Task: estimate the PBEsol on HSE06 geometries result for an O_i center in m-hafnium(IV) oxide (charge state +1, total spin 1/2, approximate point group C1).
Answer: total hafnium spin population -0.01 electrons and total oxygen spin population 1.01 electrons